compound & space group & system & method & formation energy E_f [eV] \\
\hline
Ca3 Pd6 Sb5 & Pmmn, orthorhombic & neutral vacant Ca site, calcium chemical potential at its upper limit & r2SCAN meta-GGA & 3.19 \\